DFT results

Crystal & Case & Method & Remark & Activation barrier from the adsorbed reactant [eV] & Energy of the transition state relative to the gas-phase reactant [eV] & Energy of the transition state less that on the clean surface, both relative to the gas [eV] \\
\hline
reaction Ru(C2H5)Cp(CO)2* → Ru(C2H5)Cp(CO)* + CO* on Ru(0001) precovered with 1.3 (Cp) per nm² & surface cell area 1.59 nm² & rev-vdW-DF2 & this method missed its lab check on clean surfaces' barriers & 0.04 & -2.70 & -0.02 \\